r2SCAN+rVV10 run on O dangling bond (backed by one Si) with added H near the interface of amorphous SiO2 on monolayer MoS2, a-SiO2 side of interface 2, d = 0.8 Å (remark: one site in one model; includes a wider rearrangement of the stack; a lower structure may be missing; the same calculation in HSE06 missed its lab check) finished: binding energy (positive if bound) relative to interstitial H 5.1 Å into the amorphous SiO2 (Fermi level at the VBM of monolayer MoS2) = 2.28 eV